{"formula": "monoclinic Hg₂Zn₂MgS₃Se₂", "sg": "C2", "xc": "HSE06", "average distance between Zn and its 4 nearest neighbours [Å]": 2.390, "average distance between Hg and its 4 nearest neighbours [Å]": 2.596}
{"formula": "monoclinic CdZnAg₄Ge₂Se₆Te₂", "sg": "Pm", "xc": "r2SCAN", "average distance between Zn and its 4 nearest neighbours [Å]": 2.554, "average distance between Cd and its 4 nearest neighbours [Å]": 2.709}
{"formula": "orthorhombic Cd₂Zn₂SSe₂Te", "sg": "Amm2", "xc": "PBEsol", "average distance between Zn and its 4 nearest neighbours [Å]": 2.480}
{"formula": "monoclinic mercury zinc cadmium sulfide HgZn₂CdS₄", "sg": "Pm", "xc": "PBEsol", "average distance between Zn and its 4 nearest neighbours [Å]": 2.363, "average distance between Cd and its 4 nearest neighbours [Å]": 2.494}